Within r²SCAN+rVV10, the reaction O-Hf(NEtMe)3* + MeOH → O-Hf(NEtMe)2(OMe)* + HNEtMe (co-reactant's ligand exchange; following O-H* + Hf(NEtMe)4 → O-Hf(NEtMe)3* + HNEtMe; the grafted Hf is bonded to one O and one OH of the surface) on low-cristobalite SiO2(101) with 4.9 single silanol groups per square nanometre (1.63 nm² surface cell) is found to have a Hf-O distance at the transition state (a bond that the reaction forms) of 2.26 Å, a H-O distance at the transition state (a bond that the reaction forms) of 1.76 Å, a H-N distance at the transition state (a bond that the reaction forms) of 1.31 Å, a O-H distance at the transition state (a bond that the reaction breaks, shorter of two) of 0.99 Å, a O-H distance at the transition state (a bond that the reaction breaks, longer of two) of 1.18 Å and a Hf-N distance at the transition state (a bond that the reaction breaks) of 2.18 Å.
Within r²SCAN+rVV10, the reaction HfCp2Me2 → Hf(C5H5)2Me* + Me* (with one of the surface's OH pulled off it and onto the Hf in the product's settled form, so that the unit has no bond to the surface; HfCp2Me2 = bis(cyclopentadienyl)dimethylhafnium) on model native oxide of Cu: Cu2O(100), bridging OH coverage 5.6 per nm² (1.43 nm² supercell) is found to have a Hf-O distance at the transition state (a bond that the reaction forms) of 2.24 Å, a C-Cu distance at the transition state (a bond that the reaction forms) of 2.05 Å, a Hf-C distance at the transition state (a bond that the reaction breaks) of 2.52 Å and a lower bound on the transition state's imaginary frequency of 108 cm-1.
The reaction Hf(MeCp)2Me2 → Hf(MeCp)2Me* + Me* (Hf(MeCp)2Me2 = dimethylbis(methylcyclopentadienyl)hafnium) on amorphous WO3, OH coverage 4.1 nm⁻² (native WOx model) (1.46 nm² supercell) was studied in r²SCAN+rVV10 (remark: one patch of a glass that a learned potential made), where its Hf-O distance at the transition state (a bond that the reaction forms) equals 2.21 Å, its C-W distance at the transition state (a bond that the reaction forms) equals 2.76 Å, its Hf-C distance at the transition state (a bond that the reaction breaks) equals 2.42 Å and its lower bound on the transition state's imaginary frequency equals 146 cm-1.
Within r²SCAN+rVV10, the reaction HfCl4 → HfCl3* + Cl* (dissociative adsorption) on bare rutile SnO2(110) (1.29 nm² surface cell) (remark: sensitive to the slab's thickness; the saddle may be that of another motion) is found to have a Hf-O distance at the transition state (a bond that the reaction forms) of 2.07 Å, a Cl-Sn distance at the transition state (a bond that the reaction forms) of 2.37 Å, a Hf-Cl distance at the transition state (a bond that the reaction breaks) of 3.24 Å and a lower bound on the transition state's imaginary frequency of 29 cm-1.
The reaction Hf(OtBu)4 → Hf(OtBu)3* + OtBu* (Hf(OtBu)4 = tetrakis(tert-butoxo)hafnium) on Pt(111) (clean surface) (1.67 nm² supercell) was studied in r²SCAN+rVV10 (remark: its electronic state is in doubt; the saddle may be that of another motion), where its Hf-O distance at the transition state (a bond that the reaction breaks) equals 3.69 Å and its lower bound on the transition state's imaginary frequency equals 126 cm-1.
The reaction Hf(NMe2)4 → Hf(NMe2)3* + NMe2* (Hf(NMe2)4 = tetrakis(dimethylamido)hafnium) on a-Ta2O5 (4.7 OH/nm²) (1.27 nm² supercell) was studied in r²SCAN+rVV10 (remark: crowded by its periodic images; one patch of a glass that a learned potential made; the slab has a lower form), where its Hf-O distance at the transition state (a bond that the reaction forms) equals 2.11 Å, its N-Ta distance at the transition state (a bond that the reaction forms) equals 2.03 Å, its Hf-N distance at the transition state (a bond that the reaction breaks) equals 3.09 Å and its lower bound on the transition state's imaginary frequency equals 49 cm-1.
Within r²SCAN+rVV10, the reaction Hf(OtBu)4 → Hf(OtBu)3* + OtBu* (Hf(OtBu)4 = tetrakis(tert-butoxo)hafnium) on amorphous TiO2 with 4.1 OH per nm² (1.46 nm² cell) (remark: crowded by its periodic images; one patch of a glass that a learned potential made) is found to have a Hf-O distance at the transition state (a bond that the reaction forms) of 2.05 Å, a O-Ti distance at the transition state (a bond that the reaction forms) of 1.80 Å, a Hf-O distance at the transition state (a bond that the reaction breaks) of 3.20 Å and a lower bound on the transition state's imaginary frequency of 60 cm-1.